Formula & Space group & Theory & Result \\
\hline
Pb2ZnWO6 & I4/m & DFT-HSE06 & theoretical energy band gap 3.40 eV \\
RbBeP & P63/mmc & DFT-PBEsol & mh* (harmonic average over directions) 0.404 mₑ \\
SnPb3Se2Te2 & #65 & DFT-r2SCAN & volume 31.7 Å³ per atom \\
Ti-Nb-Ru-Al compound TiNbRu3Al3 & #25 & vdW-DF2 & DOS within ~0.2 eV of EF 0.743 states/eV per atom \\